First-principles data

With r2SCAN+rVV10, we obtain for the Mössbauer signal from 193Ir nuclei in IrPtBi4 [No. 10] an Ir quadrupole splitting of -1.69 mm/s, a principal EFG component V_zz at the Ir site of -10.8 ×10²¹ V/m² and an EFG asymmetry parameter η at the Ir site of 0.31.
With r2SCAN, we obtain for the Mössbauer signal from 197Au nuclei in HoAuAl [No. 62] an Au quadrupole splitting of 1.28 mm/s, a principal EFG component V_zz at the Au site of 11.0 ×10²¹ V/m² and an EFG asymmetry parameter η at the Au site of 0.80.
With r2SCAN, we obtain for the Mössbauer signal from 193Ir nuclei in CaZrTiIr2 [No. 119] an Ir quadrupole splitting of -4.35 mm/s, a principal EFG component V_zz at the Ir site of -28.0 ×10²¹ V/m² and an EFG asymmetry parameter η at the Ir site of 0.22.
With r2SCAN, we obtain for the Mössbauer signal from 197Au nuclei in Au6Zn8Ge [No. 148] an Au quadrupole splitting of -0.69 mm/s, a principal EFG component V_zz at the Au site of -6.02 ×10²¹ V/m² and an EFG asymmetry parameter η at the Au site of 0.70.
With r2SCAN+rVV10, we obtain for the 197Au Mössbauer spectrum of BaLaAuS3 [Cmcm] an Au quadrupole splitting of -1.45 mm/s, a principal EFG component V_zz at the Au site of -12.6 ×10²¹ V/m² and an EFG asymmetry parameter η at the Au site of 0.72.
Calculations on the Mössbauer signal from 197Au nuclei in Zr5Au3 [No. 193] with r2SCAN yield an Au quadrupole splitting of 2.31 mm/s, a principal EFG component V_zz at the Au site of 21.5 ×10²¹ V/m² and an EFG asymmetry parameter η at the Au site of 0.28.
With r2SCAN, we obtain for the Mössbauer signal from 193Ir nuclei in NbNiIr [No. 194] an Ir quadrupole splitting of -3.84 mm/s, a principal EFG component V_zz at the Ir site of -24.9 ×10²¹ V/m² and an EFG asymmetry parameter η at the Ir site of 0.00.
With r2SCAN, we obtain for the Mössbauer signal from 193Ir nuclei in Ti5Ir3 [No. 193] an Ir quadrupole splitting of 1.28 mm/s, a principal EFG component V_zz at the Ir site of 8.26 ×10²¹ V/m² and an EFG asymmetry parameter η at the Ir site of 0.19.
With r2SCAN, we obtain for the Mössbauer signal from 193Ir nuclei in SrIrPdGaSn [No. 129] an Ir quadrupole splitting of 3.39 mm/s, a principal EFG component V_zz at the Ir site of 22.0 ×10²¹ V/m² and an EFG asymmetry parameter η at the Ir site of 0.00.
With r2SCAN+rVV10, we obtain for the Mössbauer signal from 193Ir nuclei in Sr2IrP [No. 38] an Ir quadrupole splitting of -8.14 mm/s, a principal EFG component V_zz at the Ir site of -52.8 ×10²¹ V/m² and an EFG asymmetry parameter η at the Ir site of 0.06.
Calculations on the Mössbauer signal from 197Au nuclei in Y2Pd4AuGe3 [No. 115] with r2SCAN yield an Au quadrupole splitting of -0.94 mm/s, a principal EFG component V_zz at the Au site of -8.90 ×10²¹ V/m² and an EFG asymmetry parameter η at the Au site of 0.00.
Calculations on the 197Au Mössbauer spectrum of Mn4Pd15Au [P4/mmm] with r2SCAN yield an Au quadrupole splitting of 0.18 mm/s, a principal EFG component V_zz at the Au site of 1.70 ×10²¹ V/m² and an EFG asymmetry parameter η at the Au site of 0.00.